Relaxed structures from a DFT study of the In vacancy at the In core of the 30° Shockley partial in InP (F-43m)

They can include metastable forms and reference structures, such as a clean host or a free molecule. Learned potentials proposed many of the starting structures, and made any amorphous part.

The defect in the dipole's cell (In287P288, charge +1), relaxed in r2SCAN:
575
Lattice="22.3452 -20.4671 0.9988 21.172 20.4671 -0.9253 0 0 16.707" pbc="T T T"
P 13.007 9.789 -0.393
P 27.518 9.785 -0.252
In 15.431 10.644 -0.278
In 29.919 10.636 -0.349
P 15.457 13.209 -0.273
P 17.9 6.396 -0.215
P 25.152 6.378 -0.17
In 20.319 7.235 -0.175
In 27.555 7.233 -0.223
P 20.286 9.791 -0.209
In 22.7 10.635 -0.201
P 22.698 13.192 -0.18
In 25.106 14.04 -0.211
In 17.882 14.055 -0.193
P 22.823 2.973 -0.075
In 17.977 3.843 -0.136
In 25.227 3.823 -0.082
P 17.946 16.614 -0.116
P 25.128 16.595 -0.139
In 20.373 17.475 -0.092
In 15.871 0.447 0.047
P 13.53 -0.475 0.141
P 20.566 -0.421 0.064
In 22.975 0.42 0.068
P 18.309 -3.819 0.21
P 25.603 -3.822 0.234
In 20.718 -2.974 0.186
P 27.943 -0.405 0.154
In 13.555 -3.03 0.289
In 28.023 -2.963 0.309
In 30.388 0.471 0.339
P 30.53 -7.232 0.417
In 11.181 -6.562 0.471
In 32.939 -6.306 0.522
P 11.231 -4.046 0.483
P 32.974 -3.734 0.464
P 8.744 -7.288 0.607
In 6.347 -3.007 0.722
In 35.416 -2.793 0.746
P 6.387 -0.442 0.855
P 35.308 -0.247 0.885
In 4.051 0.47 0.966
P 42.919 -0.432 1.059
In 40.516 0.427 1.112
P 4.406 3.003 1.222
In 6.86 3.832 1.293
In 35.806 3.903 1.449
P 6.922 6.388 1.417
P 35.975 6.452 1.521
P 9.975 -0.633 1.622
In 9.361 7.202 1.622
P 33.575 2.772 1.698
P 11.898 2.924 1.719
In 31.156 7.3 1.727
P 31.137 9.843 1.733
In 11.795 10.67 1.677
P 14.249 6.386 1.774
P 16.654 9.797 1.82
In 26.316 10.633 1.844
In 14.309 3.828 1.855
In 28.825 3.842 1.945
P 21.532 6.383 1.922
P 28.77 6.401 1.858
In 16.672 7.237 1.861
In 23.944 7.228 1.917
P 23.908 9.785 1.886
In 19.075 10.64 1.877
P 19.09 13.199 1.895
P 26.307 13.188 1.865
In 21.506 14.05 1.916
P 19.195 2.983 1.976
P 26.433 2.97 2.011
In 21.608 3.828 2.002
P 21.56 16.609 1.991
In 23.974 17.471 1.975
In 12.247 0.412 2.143
P 19.531 -17.481 2.244
In 21.936 -16.613 2.212
P 16.967 -0.418 2.197
P 24.199 -0.437 2.163
In 19.371 0.434 2.159
In 26.599 0.416 2.16
P 22.009 -14.055 2.312
In 24.425 -13.203 2.327
In 22.003 -6.384 2.345
P 21.941 -3.829 2.279
In 17.113 -2.972 2.303
In 24.355 -2.989 2.301
In 17.202 -13.181 2.364
P 17.208 -10.627 2.407
P 24.451 -10.643 2.368
In 19.615 -9.782 2.363
In 26.872 -9.796 2.422
P 19.591 -7.227 2.354
P 26.873 -7.234 2.402
In 14.76 -6.393 2.438
P 14.718 -3.838 2.404
P 29.284 -3.808 2.403
P 31.791 -0.248 2.381
In 29.296 -6.37 2.482
In 9.964 -3.099 2.465
In 31.674 -2.787 2.474
P 31.729 -10.689 2.573
In 12.379 -9.804 2.553
P 12.363 -7.256 2.597
P 34.157 -7.222 2.619
In 7.538 -6.438 2.704
In 36.577 -6.359 2.786
P 7.561 -3.886 2.76
P 36.618 -3.789 2.826
In 7.818 0.43 2.789
In 39.058 -2.963 2.954
In 36.702 0.481 2.952
P 2.957 -0.436 3.072
P 39.152 -0.397 3.113
In 0.567 0.439 3.112
P 8.137 2.929 3.367
P 37.076 2.997 3.47
In 32.4 3.898 3.623
In 34.764 7.273 3.618
In 10.596 3.724 3.746
P 10.588 6.308 3.733
P 32.36 6.447 3.786
In 13.005 7.213 3.844
P 13.008 9.788 3.783
In 29.93 10.662 3.833
In 27.561 7.244 3.944
P 27.529 9.799 3.927
In 15.428 10.654 3.891
P 15.444 13.224 3.885
P 15.537 2.976 3.982
P 30.033 2.98 4.023
In 17.963 3.825 4.047
P 17.894 6.383 3.963
P 25.159 6.383 4.007
In 20.314 7.23 4.003
P 20.288 9.789 3.969
In 22.704 10.639 3.976
P 22.715 13.2 3.996
In 17.871 14.061 3.973
In 25.126 14.056 3.967
P 17.926 16.624 4.035
P 25.187 16.618 4.038
In 30.131 0.398 4.149
P 22.827 2.975 4.103
In 25.227 3.827 4.086
In 20.352 17.476 4.078
P 20.607 -0.429 4.239
In 15.676 0.431 4.247
In 23.004 0.425 4.245
P 23.129 -17.472 4.297
In 18.303 -16.616 4.324
In 25.55 -16.611 4.316
P 27.756 -0.454 4.293
P 18.388 -14.056 4.437
P 25.627 -14.055 4.42
In 20.796 -13.201 4.403
P 20.815 -10.642 4.449
P 23.213 -7.238 4.441
In 18.384 -6.386 4.446
P 18.329 -3.832 4.385
P 25.575 -3.845 4.409
In 20.732 -2.982 4.363
In 27.995 -3.001 4.449
P 13.233 -0.429 4.368
In 28.052 -13.212 4.496
P 28.089 -10.65 4.521
In 16.003 -9.792 4.505
In 23.23 -9.796 4.452
P 15.981 -7.241 4.508
In 25.632 -6.401 4.475
In 13.483 -2.98 4.471
P 13.603 -10.652 4.603
In 30.516 -9.806 4.64
P 30.527 -7.234 4.588
P 32.96 -3.761 4.583
In 11.118 -6.351 4.659
In 32.943 -6.339 4.682
P 11.063 -3.76 4.677
P 8.738 -7.253 4.788
In 6.434 -3.001 4.891
In 35.402 -2.987 4.933
P 6.726 -0.439 4.982
In 4.277 0.428 5.112
P 35.678 -0.419 5.181
P 42.811 -0.427 5.217
In 40.407 0.443 5.216
P 4.443 2.982 5.389
In 6.883 3.815 5.451
In 33.465 0.651 5.562
In 35.954 3.905 5.58
P 6.932 6.377 5.58
P 35.969 6.449 5.698
P 33.534 3.136 5.816
In 9.364 7.201 5.79
P 11.849 2.89 5.927
In 31.155 7.271 5.879
P 31.14 9.819 5.904
In 11.795 10.663 5.853
In 14.282 3.799 6.044
P 14.236 6.364 5.956
P 28.765 6.399 6.034
In 16.661 7.228 6.034
P 16.647 9.793 5.989
In 19.07 10.641 6.049
In 26.314 10.627 6.021
P 26.301 13.18 6.048
In 28.818 3.845 6.073
P 21.534 6.382 6.098
In 23.945 7.226 6.092
P 23.906 9.782 6.064
P 19.085 13.204 6.06
In 21.504 14.054 6.084
In 23.975 17.483 6.13
P 19.201 2.982 6.151
P 26.432 2.974 6.189
In 21.612 3.827 6.179
P 21.56 16.615 6.151
P 16.984 -0.428 6.296
In 19.382 0.432 6.299
P 19.497 -17.476 6.403
In 21.912 -16.613 6.383
P 24.188 -0.438 6.365
P 31.365 -0.438 6.36
In 26.581 0.426 6.365
P 21.995 -14.056 6.485
In 17.204 -13.182 6.535
In 24.412 -13.2 6.504
P 24.444 -10.642 6.543
In 19.613 -9.786 6.542
P 19.587 -7.23 6.539
In 22 -6.388 6.526
P 14.717 -3.85 6.53
P 21.938 -3.832 6.466
In 17.111 -2.981 6.46
In 24.352 -2.992 6.482
P 17.203 -10.63 6.59
In 26.867 -9.804 6.601
P 26.862 -7.243 6.577
In 14.763 -6.404 6.594
P 29.252 -3.834 6.572
In 31.682 -2.984 6.629
In 12.114 0.406 6.564
P 31.728 -10.69 6.746
In 12.377 -9.817 6.68
P 12.364 -7.27 6.685
In 29.285 -6.399 6.657
P 34.158 -7.227 6.796
In 7.533 -6.453 6.899
In 9.931 -3.099 6.907
In 36.589 -6.398 6.977
P 7.532 -3.905 6.983
P 36.637 -3.826 7.035
In 39.082 -2.998 7.137
P 2.961 -0.419 7.155
In 0.554 0.441 7.216
In 7.683 0.446 7.213
P 39.259 -0.434 7.332
In 36.895 0.487 7.317
P 8.094 2.965 7.568
P 9.936 -0.625 7.732
P 37.089 3.017 7.671
In 34.776 7.302 7.8
In 10.565 3.744 7.941
In 32.344 3.928 7.945
P 10.578 6.322 7.912
P 32.371 6.463 7.966
In 13 7.215 8.021
P 13.007 9.788 7.96
In 29.923 10.625 8.009
P 17.899 6.397 8.136
In 27.555 7.23 8.126
P 20.285 9.792 8.142
P 27.519 9.782 8.105
In 15.432 10.641 8.071
P 15.457 13.209 8.074
In 25.104 14.04 8.142
P 15.566 2.98 8.156
P 30.004 3.005 8.2
In 17.978 3.844 8.22
P 25.153 6.378 8.188
In 20.319 7.235 8.177
In 22.699 10.635 8.152
P 22.696 13.193 8.17
In 17.884 14.052 8.153
P 17.948 16.617 8.223
P 25.126 16.596 8.212
P 22.825 2.972 8.285
In 25.226 3.824 8.27
In 20.377 17.478 8.256
P 20.563 -0.423 8.426
In 15.872 0.447 8.404
In 22.971 0.42 8.437
In 30.17 0.474 8.43
P 23.125 -17.473 8.457
In 18.333 -16.606 8.509
In 25.553 -16.616 8.472
In 20.715 -2.977 8.541
P 13.532 -0.476 8.497
P 27.812 -0.448 8.468
P 25.627 -14.058 8.584
P 18.39 -14.05 8.614
In 20.801 -13.198 8.582
P 20.819 -10.64 8.626
In 23.234 -9.794 8.631
P 23.219 -7.236 8.619
In 18.371 -6.38 8.624
P 18.306 -3.823 8.565
P 25.585 -3.838 8.586
In 13.555 -3.031 8.643
In 28.006 -3.005 8.638
In 28.057 -13.227 8.663
P 28.089 -10.661 8.696
In 15.992 -9.782 8.683
P 15.962 -7.228 8.689
In 25.637 -6.398 8.654
P 13.579 -10.616 8.779
In 30.516 -9.817 8.817
P 30.524 -7.241 8.767
In 11.181 -6.565 8.826
P 11.231 -4.049 8.839
P 32.964 -3.77 8.779
In 32.945 -6.362 8.865
P 8.746 -7.297 8.965
In 6.346 -3.006 9.074
In 35.415 -3.009 9.131
P 6.384 -0.442 9.203
In 4.047 0.47 9.307
P 35.696 -0.434 9.422
P 42.9 -0.426 9.398
In 40.499 0.441 9.43
P 4.404 3.003 9.572
In 6.858 3.831 9.645
In 35.981 3.935 9.796
P 6.921 6.387 9.77
P 35.979 6.468 9.876
P 9.973 -0.634 9.976
In 33.552 0.668 10.016
In 9.36 7.199 9.976
In 11.795 10.659 10.034
P 11.897 2.923 10.073
P 33.563 3.154 10.063
P 14.248 6.386 10.129
In 31.165 7.265 10.083
P 31.145 9.812 10.088
In 14.308 3.828 10.209
P 28.772 6.398 10.216
In 16.671 7.236 10.213
P 16.652 9.796 10.171
P 23.906 9.785 10.24
In 19.074 10.639 10.228
In 26.314 10.631 10.199
P 19.089 13.199 10.243
P 26.305 13.187 10.218
P 19.198 2.983 10.332
In 28.818 3.85 10.301
P 21.532 6.384 10.277
In 23.943 7.229 10.274
In 21.505 14.05 10.267
P 21.561 16.61 10.339
In 23.974 17.473 10.325
P 26.439 2.968 10.37
In 21.611 3.828 10.362
P 24.215 -0.435 10.532
In 12.245 0.411 10.497
In 19.374 0.434 10.522
P 19.513 -17.472 10.588
In 21.931 -16.613 10.558
P 21.943 -3.827 10.635
P 16.969 -0.419 10.554
P 31.398 -0.43 10.58
In 26.615 0.42 10.552
P 22.002 -14.055 10.662
In 17.219 -13.173 10.718
In 24.421 -13.206 10.679
P 24.447 -10.646 10.721
In 19.618 -9.781 10.717
P 19.591 -7.226 10.708
In 22.003 -6.383 10.7
In 17.113 -2.973 10.658
In 24.357 -2.989 10.66
P 17.207 -10.623 10.76
In 26.869 -9.805 10.776
P 26.865 -7.241 10.755
In 14.759 -6.398 10.792
In 29.289 -6.401 10.84
P 14.718 -3.842 10.758
P 29.255 -3.832 10.759
In 9.962 -3.099 10.819
In 31.685 -2.998 10.835
P 31.726 -10.691 10.928
In 12.382 -9.817 10.906
P 12.363 -7.268 10.951
P 34.16 -7.23 10.981
In 7.537 -6.44 11.057
P 7.559 -3.886 11.113
In 7.814 0.43 11.14
In 36.594 -6.408 11.161
P 36.644 -3.837 11.226
In 39.089 -3.002 11.318
P 2.961 -0.434 11.415
In 0.573 0.444 11.448
P 39.287 -0.437 11.509
In 36.93 0.495 11.566
P 8.135 2.929 11.719
P 37.104 3.03 11.874
In 34.791 7.267 12.005
In 10.594 3.723 12.099
P 10.586 6.307 12.087
P 13.005 9.786 12.143
In 32.367 3.912 12.229
P 32.379 6.448 12.164
In 13.002 7.212 12.2
In 29.933 10.653 12.183
P 15.535 2.975 12.335
P 17.892 6.384 12.316
In 27.562 7.239 12.311
P 20.286 9.791 12.321
P 27.53 9.794 12.28
In 15.43 10.638 12.252
In 22.701 10.641 12.329
P 15.453 13.204 12.261
P 22.712 13.201 12.349
In 17.88 14.043 12.332
In 25.123 14.058 12.319
P 30.019 2.995 12.402
In 17.962 3.826 12.4
P 25.161 6.381 12.362
In 20.311 7.232 12.356
P 17.942 16.603 12.402
P 25.184 16.62 12.39
In 20.364 17.468 12.436
P 22.838 2.975 12.46
In 25.24 3.826 12.457
P 23.124 -17.468 12.645
P 20.623 -0.425 12.599
In 15.672 0.431 12.6
In 23.025 0.426 12.619
In 18.348 -16.597 12.699
In 25.549 -16.61 12.665
P 18.332 -3.83 12.74
In 20.736 -2.978 12.719
P 13.23 -0.431 12.721
P 27.842 -0.443 12.663
In 30.214 0.469 12.699
P 25.627 -14.054 12.772
P 18.395 -14.041 12.798
In 20.807 -13.192 12.76
In 28.053 -13.212 12.85
P 20.82 -10.634 12.803
In 23.236 -9.789 12.807
P 23.219 -7.23 12.795
In 18.386 -6.385 12.801
In 25.639 -6.393 12.834
P 25.589 -3.833 12.765
In 13.481 -2.981 12.824
In 28.012 -3 12.833
P 28.089 -10.649 12.876
In 16.008 -9.792 12.864
P 15.982 -7.241 12.863
P 30.528 -7.232 12.949
P 13.607 -10.658 12.96
In 30.517 -9.807 12.997
In 11.117 -6.353 13.01
P 11.061 -3.763 13.029
P 32.974 -3.758 12.972
P 8.738 -7.26 13.137
In 32.95 -6.348 13.051
In 6.432 -2.999 13.243
In 35.435 -2.985 13.325
P 6.724 -0.438 13.334
In 4.275 0.43 13.463
P 35.739 -0.434 13.639
P 42.877 -0.438 13.576
In 40.5 0.451 13.615
P 4.44 2.984 13.739
In 6.882 3.816 13.803
P 6.932 6.378 13.934
In 35.998 3.91 14.038
P 35.987 6.455 14.083
In 9.364 7.203 14.145
In 11.793 10.673 14.211
P 11.847 2.889 14.28
P 33.586 3.147 14.324
P 14.235 6.363 14.31
In 31.158 7.276 14.266
P 31.141 9.823 14.256
In 14.28 3.798 14.397
P 21.532 6.384 14.45
P 28.771 6.392 14.393
In 16.661 7.225 14.39
In 23.943 7.228 14.446
P 16.648 9.787 14.35
P 23.905 9.783 14.415
In 19.07 10.637 14.406
In 26.312 10.628 14.373
P 19.088 13.198 14.423
P 26.3 13.182 14.399
In 21.505 14.051 14.441
In 33.67 0.652 14.55
P 19.201 2.983 14.502
In 21.612 3.83 14.531
In 28.839 3.839 14.519
P 21.563 16.611 14.512
In 23.976 17.482 14.487
P 16.984 -0.427 14.648
In 19.381 0.433 14.649
P 26.45 2.967 14.552
In 21.928 -16.606 14.743
P 24.246 -0.425 14.725
P 19.515 -17.466 14.778
P 22.004 -14.049 14.842
P 21.949 -3.823 14.82
In 17.111 -2.98 14.813
In 24.364 -2.981 14.843
P 31.434 -0.415 14.831
In 26.664 0.421 14.769
In 17.218 -13.172 14.908
In 24.419 -13.194 14.859
P 17.211 -10.621 14.949
P 24.449 -10.636 14.898
In 19.621 -9.778 14.899
P 19.594 -7.222 14.893
P 26.868 -7.235 14.933
In 14.764 -6.403 14.948
In 22.008 -6.379 14.882
P 14.718 -3.849 14.883
P 29.264 -3.821 14.943
In 12.111 0.406 14.917
In 12.379 -9.814 15.038
In 26.871 -9.796 14.957
P 12.364 -7.268 15.036
In 29.29 -6.387 15.022
In 31.699 -2.98 15.045
P 31.729 -10.689 15.102
P 34.155 -7.218 15.167
In 7.531 -6.451 15.247
In 36.587 -6.392 15.343
P 7.53 -3.903 15.334
In 9.93 -3.098 15.259
P 36.639 -3.833 15.421
In 39.086 -3.011 15.498
P 2.98 -0.421 15.516
In 0.579 0.441 15.589
In 7.679 0.447 15.567
P 39.359 -0.461 15.693
In 36.994 0.402 15.84
P 8.092 2.966 15.921
P 9.934 -0.624 16.085
P 37.124 2.984 16.092
In 34.769 7.319 16.181
In 10.563 3.744 16.295
P 10.578 6.322 16.265
P 32.37 6.481 16.339
In 12.999 7.216 16.375
P 15.565 2.98 16.508
In 32.428 3.942 16.523
P 30.059 2.993 16.588
P 23.134 -17.472 16.817
In 25.559 -16.613 16.828
In 18.328 -16.603 16.891
P 25.631 -14.056 16.939
In 20.81 -13.192 16.941
P 18.405 -14.046 16.978
In 28.06 -13.222 17.018
P 20.827 -10.634 16.981
In 15.995 -9.775 17.042
In 23.24 -9.785 16.986
P 15.965 -7.221 17.043
P 23.228 -7.227 16.973
In 18.374 -6.375 16.978
In 25.647 -6.382 17.012
P 28.092 -10.656 17.05
P 13.582 -10.599 17.135
In 30.517 -9.805 17.173
